HZO [Pc, no. 7], defect pair of scandium replacing hafnium and yttrium replacing zirconium, polar orthorhombic phase, Hf and Zr in alternate (001) planes, charge -1, spin 1/2, about C1 symmetry, nucleus: Zr with 7 O at 1.99 to 2.27 Å, 3.13 Å from the atom with the most spin by HSE06 (remark: this charge is never the stable one; the isotropic part is numerically unsure by about 3 MHz; the isotropic part lacks core polarization) -> smallest-magnitude principal value of the ⁹¹Zr hyperfine tensor 2.00 MHz, ⁹¹Zr hyperfine interaction tensor eigenvalue of second-largest magnitude 2.47 MHz, ⁹¹Zr hyperfine interaction tensor eigenvalue of greatest magnitude 2.56 MHz
monoclinic zirconia, defect pair of carbon replacing oxygen and silicon replacing zirconium, charge +3, spin 1/2, on the O site with 3 Zr at a mean 2.09 Å, about C1 symmetry, nucleus: Zr with 6 O at 2.02 to 2.26 Å and 1 C at 2.73 Å, 2.73 Å from the atom with the most spin by HSE06 (remark: the isotropic part is numerically unsure by about 3 MHz; the isotropic part lacks core polarization) -> smallest-magnitude principal value of the ⁹¹Zr hyperfine tensor 3.98 MHz, ⁹¹Zr hyperfine interaction tensor eigenvalue of second-largest magnitude 18.5 MHz, ⁹¹Zr hyperfine interaction tensor eigenvalue of greatest magnitude 22.2 MHz